First-principles data

PBE+D3(BJ) run on 2H ε-GaSe, Si-on-Ga substitution (Si_Ga) (site 2 of 2), 1 out of 16 (remark: doubtful) finished: energy of substitution = 1.64 eV
PET-OMAD-S (machine-learned potential) run on Ta3NbS8 (space group Pmm2), Se substituting for S (site 1 of 4), 1 in 16 (remark: doubtful: it includes the strain energy of another functional's geometry) finished: energy of substitution = 0.41 eV
PET-MAD-S 1.6 (machine-learned potential) run on ordered NbWS₂.₅Se₁.₅ (space group P3m1), As-on-S substitution (As_S) (site 1 of 5), 1 out of 15 (remark: doubtful: it includes the strain energy of another functional's geometry) finished: energy of substitution = 1.89 eV
MACE-MPA-0 (machine-learned potential) run on Zn₂CdS₃ (space group P3m1), Cu-on-Cd substitution (Cu_Cd), 1 out of 4 finished: energy of substitution = 0.86 eV
LDA run on ordered Hf₀.₂₅Zr₀.₇₅O₂ (space group Pmm2), N-on-O substitution (N_O) (site 6 of 6), 1 out of 16 finished: energy of substitution = 5.82 eV
PET-OMat-S (machine-learned potential) run on Al₂CuPt (space group P4mm), Ni-on-Pt substitution (Ni_Pt), 1 out of 8 finished: energy of substitution = 0.62 eV
PBE run on CoNi4Si10 (space group Immm), Zn substituting for Ni (site 2 of 2), 1 in 8 finished: energy of substitution = 3.05 eV
SevenNet-0 (machine-learned potential) run on MoN (space group P6₃/mmc), Nb-on-Mo substitution (Nb_Mo) (site 2 of 2), 1 out of 16 finished: energy of substitution = -0.86 eV
r2SCAN run on WNb₄CN₄ (space group P3m1), S-on-C substitution (S_C), 1 out of 4 finished: energy of substitution = -0.15 eV
PBE run on Si₄C₃Ge (space group P-43m), N-on-C substitution (N_C), 1 out of 12 finished: energy of substitution = -0.83 eV
rev-vdW-DF2 run on Bi2Sb4Se2Te7 (space group P1), Sn substituting for Bi (next to 2 Se and 4 Te), 1 in 4 (remark: doubtful: it includes the strain energy of another functional's geometry) finished: energy of substitution = 0.13 eV
MACE-MPA-0 (machine-learned potential) run on Si₂N₂O (space group Cmc2₁), Al-on-Si substitution (Al_Si), 1 out of 12 finished: energy of substitution = 0.17 eV